Computed values

formula & space group & case & theory & remark & m_e* [mₑ] & measured \\
\hline
SiS2 & P21/c & sheet, 1 layer & DFT-LDA & - & 0.48 & - \\
Mg1 Pb1 Se1 Te1 & R3m & - & r2SCAN meta-GGA & doubtful & 0.24 & - \\
Cd1 Cl6 Pb2 & P-31m & - & LDA (VWN) & - & 0.37 & - \\
Ge1 O8 Si2 Ti1 & C2 & - & AM05 & doubtful & 5.82 & - \\
SnMgO2 & Aem2 & - & DFT-LDA & - & 0.37 & - \\
Al2 Hf1 O5 & Cmcm & - & r2SCAN meta-GGA & doubtful & 0.44 & - \\
GaAl3O6 & Cm & - & DFT (PBE) & - & 0.36 & - \\
Ba1 O6 Pb1 Sn1 Zr1 & F-43m & - & DFT (PBE) & doubtful & 0.38 & - \\
Pt1 S2 & P-3m1 & - & rev-vdW-DF2 & - & 0.29 & - \\
vacancy-ordered double perovskite Cs2PtCl6 & Fm-3m & - & DFT-LDA & - & 0.65 & - \\
S1 Se1 Sn1 & Cm & 2D form, 1 layer & r2SCAN+D3(BJ) & doubtful & 0.35 & - \\
WMoS2Se2 & Cm & sheet, 2 layers & PBE+D3(BJ) & doubtful & 1.19 & - \\
Ge4 S2 Se1 Te1 & Pm & 2D form, 2 layers & rev-vdW-DF2 & - & 0.21 & - \\
SrTe2O6 & Cmcm & - & r2SCAN+D4 & - & 1.16 & - \\
Al6 As5 P1 & Pm & - & r2SCAN meta-GGA & - & 0.31 & - \\
Bi2 S3 Sb2 Te3 & C2/m & 2D form, 1 layer & PBE+D3(BJ) & - & 0.13 & - \\
Al1 La1 O8 Ta2 & Cm & - & mBJ & doubtful & 1.54 & - \\
K1 La1 O6 Zr2 & I-42m & - & AM05 & - & 2.72 & - \\
Hf1 Mg1 O5 Zr1 & Amm2 & - & r2SCAN meta-GGA & - & 2.01 & - \\
H2 K1 Na1 S2 & Pm & - & mBJ & - & 0.68 & - \\
Ga1 O3 Sc1 & R32 & - & DFT-LDA & - & 0.45 & - \\
Si3Sn2Ge & Cm & - & r2SCAN meta-GGA & - & 0.28 & - \\
Ge2 In1 Nb1 O8 & I-4m2 & - & DFT-LDA & - & 1.27 & - \\
zinc-blende GaN & F-43m & - & DFT (PBEsol) & - & 0.16 & electron mass 0.15 m_e (zincblende) \\
Hf1 Se4 Sn1 & C2/m & 2D form, 1 layer & PBE+D3(BJ) & - & 0.48 & - \\
Al6 As4 P1 Sb1 & Cm & - & RPBE & - & 0.15 & - \\
Al1 Br4 Tl1 & C2/m & 2D form, 1 layer & rev-vdW-DF2 & - & 0.57 & - \\
Al3 As5 Ga3 P1 & Cm & - & PBE+D3(BJ) & - & 0.09 & - \\
Al1 In1 P1 Sb1 & Cm & - & DFT-LDA & - & 0.08 & - \\
O6 Pb1 Sc2 Sn1 & R3 & - & r2SCAN meta-GGA & - & 0.77 & - \\
Al2 As4 Ga3 In1 P2 & Pm & - & DFT (PBEsol) & - & 0.07 & - \\
Bi2 S1 Sb2 Se1 Te4 & Cm & - & optB88-vdW & - & 0.18 & - \\